Formula & Space group & Case & Theory & Outward displacement of the outermost Cu atoms relative to the slab centre [Å] \\
\hline
(10-1)-oriented Ca2PdCu surface & No. 11 & Cu-terminated, with Ca beneath & r2SCAN & -0.20 \\